When CH2 adsorbed on the Mo(110) surface with 2.3 preadsorbed EtCp ligands per nm² (surface cell area 1.75 nm²) is calculated with RPBE//rev-vdW-DF2 (remark: the same calculation in rev-vdW-DF2 missed its lab check on clean surfaces; the clean surface's cell may differ in width), the change in adsorbate binding energy from the clean surface (positive = weakened, negative = strengthened) is 0.47 eV.